Calculated properties

Task: estimate the r2SCAN+rVV10 result for the etch step COF2(g) → COF (on 1 Mg and 1 O) + F (on 2 Mg), with the surface's Mg-O parted (COF2 breaking its C-F bond) on pristine MgO(100) (simulation box with 1.41 nm² in-plane area) (remark: the saddle covers only a later part of the step; the saddle may be that of another motion; charges from the smooth valence density).
Answer: Bader charge of the reacting Mg atom at the transition state 1.69 e, Bader charge of the reacting O atom at the transition state -1.42 e, Bader charge of the reacting C atom at the transition state 2.37 e and Bader charge of the reacting F atom at the transition state -0.89 e